Calculated properties

With r2SCAN+rVV10, we obtain for non-crystalline Hf0.77Ti0.12Si0.11Ox (remark: a learned potential made the glass; this method failed its lab check; its conductivities tend to be low) a Allen-Feldman thermal conductivity (100 K) of 0.390 W/(m K), a Allen-Feldman thermal conductivity (150 K) of 0.539 W/(m K), a Allen-Feldman thermal conductivity (200 K) of 0.654 W/(m K), a Allen-Feldman thermal conductivity (250 K) of 0.739 W/(m K), a Allen-Feldman thermal conductivity (400 K) of 0.881 W/(m K) and a Allen-Feldman thermal conductivity (500 K) of 0.926 W/(m K).

Calculations on non-crystalline B0.41Si0.4Ti0.19O1.79 with r2SCAN+rVV10 (remark: a learned potential made the glass) yield a density of 2.35 g/cm³.

With r2SCAN+rVV10, we obtain for non-crystalline Ta0.5La0.25Nb0.25O2.25 (remark: a learned potential made the glass) a harmonic heat capacity (100 K) of 0.150 J/(g K), a harmonic heat capacity (150 K) of 0.217 J/(g K), a harmonic heat capacity (200 K) of 0.267 J/(g K), a harmonic heat capacity (250 K) of 0.304 J/(g K), a harmonic heat capacity (300 K) of 0.332 J/(g K) and a harmonic heat capacity (400 K) of 0.369 J/(g K).

With r2SCAN+rVV10, we obtain for amorphous Sn53Si27Ga20 oxide (remark: a learned potential made the glass) a harmonic heat capacity (100 K) of 0.178 J/(g K), a harmonic heat capacity (150 K) of 0.269 J/(g K), a harmonic heat capacity (200 K) of 0.342 J/(g K), a harmonic heat capacity (250 K) of 0.399 J/(g K), a harmonic heat capacity (300 K) of 0.443 J/(g K) and a harmonic heat capacity (400 K) of 0.503 J/(g K).